First-principles data

An In atom (bonded to 5 O; 2.97 Å from the defect) at an O vacancy holding one H (charge -1; as H on metal; the missing O was bonded to 2 In and 1 Ga; nearest metals Ga at 2.0 Å, In at 2.7 Å, In at 3.0 Å, In at 3.1 Å and In at 3.4 Å) in amorphous phase of In-Ga-Zn-O with 10:1:1 cation stoichiometry was studied in r2SCAN (remark: not checked against measurements; a learned potential made the glass; it may ionize in a larger cell; metals trap two of the electrons, and in HSE06 such forms are almost never as stable as charge +1; includes a lasting rearrangement of the glass; without the cell's charged background, about 0.2 eV higher per unit of positive charge; with the core hole its sign may differ), where its initial-state In 1s core-level binding energy shift relative to the In average in the defect-free film equals 0.21 eV and its initial-state In 1s core-level binding energy shift relative to the same atom in the defect-free structure equals 0.48 eV.